Simulation summary

β-gallium oxide, Mg atom occupying a Ga lattice site paired with a Mg atom occupying a Ga lattice site, S = 3/2 center of charge +1 and roughly C1 symmetry, on one Ga site coordinated by 6 O at 2.00 Å on average and another by 6 O at 2.00 Å on average by DD-PBE0 on HSE06 geometries → total net spin on gallium atoms -0.05 electrons, total net spin on magnesium atoms -0.01 electrons, total net spin on oxygen atoms 3.06 electrons
amorphous indium gallium zinc oxide with an atomic ratio of In:Ga:Zn = 2:3:1, O atom (bonded to 1 In and 2 Ga at 1.83 to 2.11 Å), sample 4, generated by quenching, no defect introduced by HSE06 on r2SCAN geometries (remark: such values missed their lab check; a learned potential made the glass) → nuclear quadrupole coupling constant C_Q of ¹⁷O 6.72 MHz
anatase TiO2 [I41/amd], interstitial S, in the lowest form on its migration path by r²SCAN (remark: not checked against measurements) → relaxation volume in charge state +2 with the Fermi level at the valence band maximum 13.5 Å³, relaxation volume in charge state +2 with the Fermi level at the conduction band minimum 12.4 Å³
a shorted capacitor of wurtzite ZnO (0001) between V-ended VN(111) electrodes, 8 cation planes thick, rock-salt VN strained to fit the film, single domain, at the interface that the polarization points away from by r2SCAN+rVV10 (remark: not checked against measurements; an electrode reconstructed; an interface reacted) → density of atomic contacts across the interface between film-side O and electrode-side V 33.3 per nm², shortest O(film)–V(electrode) distance 1.99 Å, interatomic distance averaged over O(film)···V(electrode) contacts 2.03 Å, density of atomic contacts across the interface between film-side Zn and electrode-side V 22.2 per nm², shortest Zn(film)–V(electrode) distance 2.62 Å, interatomic distance averaged over Zn(film)···V(electrode) contacts 2.94 Å
HfO2(-111) (monoclinic, hydroxylated, terminal OH 2.3/nm², bridging OH 2.3/nm²), band of the umbrella of CH3 bonded to S (one mode per cell) at the reacting site after the step OH* + MeSO3H → O3SMe* + H2O, cell covering 1.3 square nanometres by rev-vdW-DF2 (remark: not checked against measurements; the product may have lower forms) → absolute IR intensity A per cell (E-field perpendicular to the surface) 10 km/mol
3C-gallium phosphide, Pd atom occupying a Ga lattice site, spin magnetic moments of 2 and 3 μB in charge states +1 and 0, respectively by HISS (remark: the spin is unsure; such barriers missed their lab check, and real ones can be far lower) → activation barrier for capture of a hole at charge 0, Marcus model 0.00 eV
the aqueous cleavage of the Si-H bond of Si-H on the dimer of a nine-atom cage cut from Si(100) and capped with H (a cluster model of silicon) by water (helped by NH3), 3 further explicit waters, etchant at 1 mol/L, associative path by ωB97M-V/SMD//B3LYP-D4 (remark: this method missed its lab check) → gas-phase electronic contribution to ΔG‡ at 25 °C 75.8 kJ mol⁻¹, continuum solvation component of the Gibbs free energy barrier at 25 °C -17.5 kJ mol⁻¹, zero-point energy contribution to the Gibbs free energy of activation at 25 °C -7.6 kJ mol⁻¹, thermal enthalpy contribution to the Gibbs free energy of activation at 25 °C -1.2 kJ mol⁻¹, -TΔS term in the Gibbs free energy barrier at 25 °C 58.9 kJ mol⁻¹
reaction MoH2Cp2* + H* → MoHCp2* + H2* on Mo(111) by harmonic transition-state theory on RPBE//rev-vdW-DF2 (remark: an adsorbate's ring lies on the surface, and has nearly left its metal; the barrier may be far too high, as the path may not begin at the reactant's lowest pose) → common logarithm of the rate constant of the forward reaction in s⁻¹ per site, at 200 °C and unit coverages -15.3, common logarithm of the rate constant of the forward reaction in s⁻¹ per site, at 300 °C and unit coverages -10.3, common logarithm of the rate constant of the forward reaction in s⁻¹ per site, at 400 °C and unit coverages -6.9
a single Na adatom on monolayer WS2 by transition-state theory on HSE06//r2SCAN+rVV10 with r2SCAN+rVV10's prefactor (remark: the same calculation in r2SCAN+rVV10 missed its lab check on barriers; only a scale, as the barrier is under 3 kT) → adatom hop rate per path along the easy diffusion direction at 25 °C 1.5e+11 s⁻¹, adatom hop rate per path along the easy diffusion direction at 100 °C 2.6e+11 s⁻¹, adatom hop rate per path along the easy diffusion direction at 250 °C 4.9e+11 s⁻¹, adatom hop rate per path along the easy diffusion direction at 400 °C 7.1e+11 s⁻¹
amorphous In-Ga oxide (In:Ga = 1:5), 60 Ga atoms, defect-free, quenched sample 4 by r²SCAN (remark: such values missed their lab check; a learned potential made the glass) → average magnitude of the ⁷¹Ga quadrupole coupling constant C_Q over all Ga atoms 18.6 MHz, average absolute nuclear quadrupole coupling constant (C_Q) of ⁷¹Ga for the 36 sites with 4-fold oxygen coordination 19.0 MHz, average absolute nuclear quadrupole coupling constant (C_Q) of ⁷¹Ga for the 23 sites with 5-fold oxygen coordination 18.4 MHz
Ta-N bond-breaking reaction in wet etching of an oxidized tantalum nitride surface (modeled as the cluster TaO(OH)2-NHTaO(OH)2) by aqueous HF, 3 additional explicit H₂O, etchant at 1 mol L⁻¹, path starting with binding of the new group at the metal center by ωB97M-V/C-PCM//B3LYP-D4 (remark: this method missed its lab check; includes the metal's uptake of water; the metal may hold too few waters; forms with a further bridge, which can be much lower, were left out) → relative Gibbs energy of the pre-reactive complex (25 °C, separated reactants as zero) -119.5 kJ mol⁻¹, first transition-state free energy with respect to infinitely separated reactants (tantalum–fluorine bond formation and hydrogen transfer, 25 °C) -116.9 kJ mol⁻¹, ΔG of the intermediate vs. separated reactants (bond intact, new ligand other than H2O on the metal, 25 °C) -206.4 kJ mol⁻¹, free energy of the second transition state (Ta–N bond breaking and hydrogen transfer) with respect to the isolated reactants at 25 °C -137.1 kJ mol⁻¹
TaN [P-6m2], Na on Ta's site, rich limits set by the pure elements or spontaneous vacancies, ignoring other compounds by RPBE on r2SCAN geometries (remark: not checked against measurements; a structure wasn't relaxed in its final electronic state) → heat of solution of bulk sodium at the Ta-rich limit 3.62 eV, heat of solution of bulk sodium at the N-rich limit 1.73 eV
Si0.75Ge0.25(110)/SiO2 heterostructure with the Si0.75Ge0.25 epitaxially strained to Si, added F atom (bonded to 1 Si at 1.59 Å; 2.1 Å into the amorphous SiO2 from the interface) at a Si dangling bond (backed by two O and one Si) with added F (charge 0; 1.7 Å into the amorphous SiO2 from the interface) in a stack by PBEsol ΔSCF on HSE06 geometries (remark: atoms' shifts narrowly missed their lab check; one small model of the interface) → F 1s BE referenced to the Si0.75Ge0.25 VBM (calibrated to a single experimental peak) 686.13 eV
cobalt disilicide [Fm-3m, no. 225], cleavage along a (111) plane doped with Zr at Co sites, fluorite lattice, Zr sheet at 2.05 per nm² = 1 per 4 2D primitive cells, neutral cell, interplanar spacing at the cut 1.53 Å, Si termination on both cleaved faces by PBEsol on rescaled r2SCAN geometries (remark: not checked against measurements) → change in the work of rigid separation from the pure host value, per zirconium atom -0.79 eV, peak cohesive stress in unrelaxed cleavage, approximated by the stress at r2SCAN's peak-stress opening 27.4 GPa, relative change in peak traction compared with the pure crystal, estimated at the r2SCAN peak opening -6.1 %
Pd2Al3 [P-3m1], free-standing 0.44 nm thick (10-10) film, 4 atomic layers, both faces Al-terminated, 300 K, current along [0001] by PBEsol on rescaled r2SCAN geometries (remark: not checked against measurements; very sensitive to the Fermi level) → width-normalised Sharvin conductance GSh/W 1.23 G₀/nm, ballistic conductance per unit area 0.217 ×10¹⁵ S/m², ballistic conductance per unit area relative to bulk 0.472, fraction of bulk conductivity at the same constant scattering time 0.226
insertion HfCl4(g) + SiHCl(g) → Hf(SiHCl2)Cl3(g) by PBE0-D3(BJ)//ωB97X-D3(BJ) (remark: the same calculation in ωB97M-V missed its lab check on transition metals' reaction enthalpies; the bond is only partly broken in the product) → enthalpy change from reactants to products at 298 K -102.7 kJ mol⁻¹
niobium carbide [Fm-3m, no. 225], vacancy-assisted Ca migration, substitutional on the Nb site, paired with V_Nb by PBEsol on r2SCAN geometries (remark: not checked against measurements; the ideal crystal is unstable in this method) → Eb(solute–vacancy), with Eb > 0 for attraction -0.08 eV
NH/TiN(111) (1 ML, bulk-continuation N sites), Ti atom (in C9H21O3Ti; bonded to 3 O, and to N of the surface) of the adsorbed product of the step N-H* + Ti(OiPr)4 → N-Ti(OiPr)3* + iPrOH, θ = 1.08 nm⁻² by PBEsol ΔSCF on r2SCAN+rVV10 geometries (remark: not checked against measurements; an idealized termination; the product may have lower forms; less sure for a transition metal in a compound) → core-level Ti 2p3/2 binding-energy shift (relative to Ti bonded to 4 O in gaseous Ti(OiPr)4, after adding the adsorbate-free surface's work function) -3.50 eV
CpMo(CO)2(allyl)(g) + Al(CH3)2Cl(g) → CpMoCl(CO)2(g) + Al(CH2CHCH2)(CH3)2(g) by transition-state theory with Eckart tunneling on PBE0-D3(BJ)//ωB97X-D3(BJ) (remark: not checked against measurements; one step's saddle wasn't found in DFT) → log₁₀ of the second-order rate constant (cm³ molecule⁻¹ s⁻¹) in the infinite-pressure limit at 100 °C -33.2, log₁₀ of the second-order rate constant (cm³ molecule⁻¹ s⁻¹) in the infinite-pressure limit at 200 °C -27.9, log₁₀ of the second-order rate constant (cm³ molecule⁻¹ s⁻¹) in the infinite-pressure limit at 300 °C -24.8, log₁₀ of the second-order rate constant (cm³ molecule⁻¹ s⁻¹) in the infinite-pressure limit at 400 °C -23.2
reconstructed OH-terminated amorphous InGaZnO4 surface with 0.9 HCl/nm² added, recoil ejection of InCl from the surface, E_recoil = 10.08 eV applied to InCl as a whole along the outward surface normal, 5 In-O surface bonds, In 1.94 Å below the topmost atom, 1.16 nm² cell, 0 K, single trajectory, desorbing fragment = kicked atoms and any ligands dragged along, minus those lost by r2SCAN molecular dynamics (remark: may be off, as the trajectory didn't conserve energy well; a learned potential made the glass) → local magnetic moment of the ejected fragment (atomic spheres) at 176.8 fs 0.00 Bohr magnetons, local magnetic moment of the ejected fragment (atomic spheres) at 233.8 fs 0.00 Bohr magnetons, local magnetic moment of the ejected fragment (atomic spheres) at 285.92 fs 0.00 Bohr magnetons, local magnetic moment of the ejected fragment (atomic spheres) at 342.76 fs 0.00 Bohr magnetons
a free-standing (001) film of 6 cation layers cut from polar orthorhombic (Pca21) Hf0.5Zr0.5O2, polar axis c, Hf and Zr in alternate planes, 1×2 cell, with 2 × (OH⁻ added on the positive face and H⁺ added on the negative face), doped with 2 Sm for Hf and 1 O vacancy per 53 Å² cell, dopants in the outermost cation layer at the polarization's negative face by PBEsol on r2SCAN+rVV10 geometries (remark: not checked against measurements; includes a lasting rearrangement of the host) → E_sol, Sm from bixbyite Sm2O3, monoclinic HfO2 given off -0.509 eV per Sm
amorphous indium gallium zinc oxide with an atomic ratio of In:Ga:Zn = 1:3:2, Ga atom (neighbours O at 1.82, 1.82, 1.84 and 1.93 Å; nearest metal Zn at 2.82 Å; 3.68 Å from the defect) at an O vacancy (charge +2; the missing O was bonded to 1 In, 1 Ga and 2 Zn; nearest metals Ga at 2.0 Å, Zn at 2.1 Å, Zn at 2.5 Å, In at 2.7 Å and Ga at 3.5 Å) by r2SCAN ΔSCF (remark: not checked against measurements; a learned potential made the glass; includes a lasting rearrangement of the glass; without the cell's charged background, about 0.2 eV higher per unit of positive charge) → Ga 2p core-level shift (CLS) from the mean Ga binding energy in the pristine film 0.16 eV
initially bare NbN(100) with 7.7 × 10¹⁴ N cm⁻² replaced by O, simulation cell with a 0.78 nm² cross-section parallel to the surface by rev-vdW-DF2//r2SCAN+rVV10 (remark: a rebuilt layer, which a real surface needn't reach) → work function 3.87 eV, Δφ vs. the unmodified surface 0.31 eV
the reaction Ni(Me-amd)2* → Ni(CH3NC(CH3)NCH2)(Me-amd)* + H* on Al-terminated Ni2Al3(10-11), Me-amd: N,N'-dimethylacetamidinate by r2SCAN+rVV10//rev-vdW-DF2 (remark: the same calculation in rev-vdW-DF2 missed its lab check; the barrier may be too low, as DFT didn't follow the whole path) → reaction barrier measured from the adsorbed reactant 1.50 eV, saddle-point energy with respect to the gaseous reactant -4.14 eV
amorphous indium gallium zinc oxide with an atomic ratio of In:Ga:Zn = 2:1:3, Zn atom (bonded to 4 O; 3.60 Å from the defect) at an O vacancy (charge +2; the missing O was bonded to 3 In and 1 Zn; nearest metals In at 2.2 Å, Zn at 2.4 Å, In at 2.4 Å, In at 2.5 Å and Zn at 2.8 Å) by r²SCAN (remark: not checked against measurements; a learned potential made the glass; without the cell's charged background, about 0.2 eV higher per unit of positive charge; with the core hole its sign may differ) → Zn 1s XPS binding energy shift (initial-state approximation) referenced to the mean of all Zn sites in the defect-free film 0.37 eV, initial-state ΔBE(Zn 1s) vs. the same atom without the defect 0.10 eV
indium phosphide [F-43m, no. 216], P-site Si impurity at the Lomer edge dislocation with In core, Burgers vector 1/2⟨110⟩, line along ⟨110⟩, glide plane (001), core structure: 5/7 ring, one defect per 16.7 Å of line by r²SCAN (remark: the crystal between the cell's cores is strongly sheared) → nearest-neighbour distance of Si in the bulk, charge state -1 2.53 Å, net charge on the silicon atom from Löwdin population analysis, for the bulk defect with total charge -1 -0.29 e
wurtzite zinc oxide, Na atom occupying a Zn lattice site paired with a Ga atom occupying a Zn lattice site, minimum-energy configuration at every charge state by r²SCAN (remark: not checked against measurements) → minimum principal component of the elastic dipole tensor for q = 0 (positive = expansive) 3.1 eV, second-largest principal component of the elastic dipole tensor for charge state 0 (positive if the defect expands the lattice) 4.2 eV, maximum eigenvalue of the elastic dipole tensor Pij for q = 0 (positive = expansive) 5.1 eV
bixbyite indium oxide, Li atom occupying an In lattice site, In site with C2 point symmetry, q = +1, N_unpaired = 1 by HSE (remark: rough, as an atom is too loosely held to be harmonic) → on-site force constant of Li along the softest direction 1.6 eV/Å², intermediate principal on-site spring constant k_mid of lithium 3.6 eV/Å², maximum principal value of the onsite force-constant tensor Φii of the lithium atom 4.7 eV/Å²
Al on Zr's site in a stack of amorphous ZrO2 between TiN(001) electrodes with 5.2 more O per nm², 2.5 Å from the electrode's outer plane at interface 1, at a site bonded to 1 N + 6 O, 8.6×10¹³ per cm² by HSE (remark: one site in one model) → number of electrons the electrode gains from the defect, from Bader analysis -0.39, Bader charge on Al 2.57 e
heterogeneous reaction Co(CO)4(gas) + 2 SiH3Cl(gas) → CoSi(solid) + SiCl2(gas) + 4 CO(gas) + 3 H2(gas) by ωB97M(2) with measured sublimation enthalpies and rev-vdW-DF2's formation energy of the solid (remark: the same calculation in ωB97M-V missed its lab check) → enthalpy change of the reaction at 298 K 3.03 eV
amorphous In-Zn oxide (In:Zn = 2:1), O atom (bonded to 3 In and 1 Zn; 1.78 Å from the defect) at interstitial H (charge -1; as a hydroxyl; nearest metals Zn at 2.4 Å, In at 2.6 Å, In at 2.7 Å, Zn at 2.8 Å and In at 2.9 Å) by HSE06 on r2SCAN geometries (remark: such values missed their lab check; a learned potential made the glass; it may ionize in a larger cell; metals trap two of the electrons, and in HSE06 such forms are almost never as stable as charge +1; includes a lasting rearrangement of the glass) → nuclear quadrupole coupling constant C_Q of ¹⁷O 1.80 MHz
diniobium nitride [P-31m, no. 162], Pd atom occupying a N lattice site, lowest of the nonequivalent sites, elemental-reference or zero-vacancy-energy bounds for the rich limits, equilibrium with other compounds disregarded by RPBE on r2SCAN geometries (remark: not checked against measurements) → heat of solution of bulk palladium at the Nb-rich limit 4.02 eV, heat of solution of bulk palladium at the N-rich limit 6.46 eV